{"formula": "ZnCdSi2O6", "sg": "P3m1", "xc": "MACE-MPA-0 (machine-learned potential)", "cell volume per atom [Å³/atom]": 10.6}